At the r²SCAN level, the (112) surface of HoNi2B2C (I4/mmm) (ending in B over HoNi2C) shows a surface energy of 1.7 J/m².
At the HSE level, the indium self-interstitial in In3AsSe6 (P-1) shows a transition level above valence band (+3/+1) of 0.70 eV and a transition level below conduction band (+3/+1) of 0.72 eV.
At the r2SCAN+rVV10 level, the (1 1 1) facet of palladium ditelluride (PdTe2) (Cmce) (terminated by Te over Te and 2 Pd) shows a surface energy of 0.6 J/m².
According to r2SCAN with HSE06 band edges, a vacant bismuth site in gamma-bismuth triborate (P21/c) has a zero phonon line (electron capture at charge -2) of 2.97 eV, a relaxation energy (electron capture at charge -2) of 1.38 eV, a mean phonon energy (electron capture at charge -2) of 109 meV, a classical barrier to nonradiative capture (electron capture at charge -2) of 0.46 eV, an emission peak if radiative (electron capture at charge -2) of 1.60 eV and an emission width at 300 K (electron capture at charge -2) of 0.93 eV.
According to r²SCAN, a neutral Si vacancy in A15 V3Si (Pm-3n) (Si-rich) (remark: ends as V on Si's site beside a vacancy of V) has a formation energy of 4.4 eV.
At the HSE level, the (001) surface of RbMnCl3·2H2O (P-1) (ending in H over Cl, from the bulk band edges) shows an electron affinity of 0.8 eV.
At the HSE level, a nitrogen atom occupying an oxygen lattice site in Nb2Ba4TeO12 (R3m) (on the 9b lattice site at 0.17, 0.83, 0.33) shows a transition level above valence band (+3/+2) of 0.21 eV, a transition level below conduction band (+3/+2) of 4.22 eV, a transition level above valence band (+2/0) of 1.33 eV, a transition level below conduction band (+2/0) of 3.10 eV, a transition level above valence band (0/-1) of 1.52 eV and a transition level below conduction band (0/-1) of 2.91 eV.
According to PBE0, a lutetium atom occupying a hafnium lattice site paired with a barium atom occupying a hafnium lattice site in baddeleyite-type hafnia has a metastable transition level above valence band (-2/-3) of 2.28 eV.
At the r²SCAN level, substitutional indium paired with substitutional gold in silicon (Si) shows a transition level above valence band (+1/0) of 0.11 eV, a transition level above valence band (0/-1) of 0.49 eV and a transition level above valence band (-1/-2) of 0.88 eV.
At the r²SCAN level, the (1 1 0) Al2GeSe surface (I-42d) (terminated by Al2GeSe over Al2GeSe) shows an outer atoms move out from slab middle (Se) of 0.01 Å and an outer atoms move out from slab middle (Ge) of 0.44 Å.
According to r2SCAN with HSE06 band edges, a lithium atom occupying a cadmium lattice site in CdAg2SiSe2S2 (C2) has a transition level above valence band (0/-1) of 0.15 eV and a transition level below conduction band (0/-1) of 1.57 eV.
At the r2SCAN with HSE06 band edges level, an aluminum atom occupying a germanium lattice site in kesterite ZnAg2GeS4 (growth conditions most conducive to defect formation) shows a formation energy with Fermi level at valence band top (charge +1) of 1.38 eV, a formation energy with Fermi level at valence band top (charge 0) of 1.12 eV and a formation energy with Fermi level at valence band top (charge -1) of 1.24 eV.
At the r²SCAN level, the (1 1 0) UNa2TeO7 surface (Ama2) (terminated by O over O and O) shows a surface energy of 0.7 J/m².
According to r2SCAN with HSE06 band edges, the titanium self-interstitial in brookite titanium dioxide (remark: further charges may be stable) has an emission width at 300 K (hole capture at charge +3) of 0.50 eV.
At the r2SCAN+rVV10 with HSE06 band edges level, a tellurium-on-zinc antisite in Zn2CdTe3 (Cc) (4a (0.0, 0.42, 0.0)) shows a zero phonon line (hole capture at charge -1) of 1.33 eV, a relaxation energy (hole capture at charge -1) of 0.61 eV, an emission peak if radiative (hole capture at charge -1) of 0.71 eV and an emission width at 300 K (hole capture at charge -1) of 0.42 eV.
According to r²SCAN, the (0001) surface of AgSbTeO6 (P-31c) (ending in half a plane of Ag over 3 O) has a surface energy of 0.3 J/m².
According to HSE, Al on Zr's site next to Mg on Hf's site in HfZrO4 (Pc) (an ordered alloy) (remark: the host may rearrange around Al_Zr–Mg_Hf(-1); Al_Zr–Mg_Hf can rearrange into a lower defect) has a net spin moment (charge -1) of 0 μB.
According to r2SCAN with HSE06 band edges, S vacancy in pyrite-type CdS2 (Pa-3) (in the growth that favours it most) has a formation energy with Fermi level in mid gap of 0.84 eV.
According to r²SCAN, a self-trapped hole in Zn3Mo2O9 (P21/m) has a trapping energy of 0.36 eV, a level above valence band of 0.92 eV and a distortion energy of 0.56 eV.
According to r²SCAN, Mn7SrO12 (Im-3) has a theoretical whole band gap of the insulating spin of 3.09 eV.
According to r2SCAN+rVV10, the (103) surface of GeS (Pmma) (ending in S over Ge) has a surface energy of 0.3 J/m².
At the r2SCAN+rVV10 level, the (100) surface of ZnMnAl4Se8 (P-4) (ending in Se over Se (out of 3 Se) and ZnAl2, from the bulk band edges) shows an ionization potential of 7.0 eV.
At the r²SCAN level, the (10-11) CuGePS surface (R3m) (terminated by half a plane of S over Ge) shows a work function of 4.6 eV.
According to HSE, the (2 0 -1) Sn3Zn3Cu6Se4S8 surface (Cm) (terminated by Cu4Se3S (out of Cu6Se4S2) over Zn3Sn3S6, from the bulk band edges) has an electron affinity of 5.0 eV.
At the HSE level, P on C's site next to a vacancy of C in C (Fd-3m) (remark: shallow levels aren't counted) shows a highest stable charge of 1 e and a lowest stable charge of -1 e.
According to r²SCAN, the (0 1 0) Sn5La2 surface (Cmmm) (terminated by Sn over La) has a surface energy of 0.8 J/m².
According to r²SCAN, Li on Be's site next to a vacancy of Be in wurtzite BeO (P63mc) (remark: Li_Be–v_Be can rearrange into a lower defect) has a transition level above valence band (0/-1) of 0.95 eV, a transition level above valence band (-1/-2) of 1.72 eV and a transition level above valence band (-2/-3) of 2.65 eV.
At the r2SCAN with HSE06 band edges level, a dysprosium atom occupying a strontium lattice site in NbInSr2O6 (P21/c) (remark: further charges may be stable; 4f levels left out) shows a transition level above valence band (+1/0) of 4.32 eV, a transition level below conduction band (+1/0) of 0.95 eV, a transition level above valence band (0/-3) of 5.15 eV and a transition level below conduction band (0/-3) of 0.13 eV.
At the r²SCAN level, the (1 1 1) CsCl-type RhMg surface (Pm-3m) (terminated by Mg over Rh) shows a work function of 3.6 eV.
At the r²SCAN level, the (3 1 2) Co5V4Sb5 surface (I-4) (terminated by CoSb over V4Co3Sb4) shows a work function of 4.4 eV.
According to r2SCAN with HSE06 band edges, a vacant selenium site in ordered MgSe0.5S0.5 (R-3m) (remark: further charges may be stable) has a transition level above valence band (+2/+1) of 2.05 eV, a transition level below conduction band (+2/+1) of 0.85 eV, a transition level above valence band (+1/0) of 2.27 eV and a transition level below conduction band (+1/0) of 0.62 eV.
According to r2SCAN+rVV10, the (20-1) surface of C6H2Cl3OTl (C2/c) (ending in Cl over TlHOCl) has an outer atoms move out from slab middle (Cl) of -0.06 Å.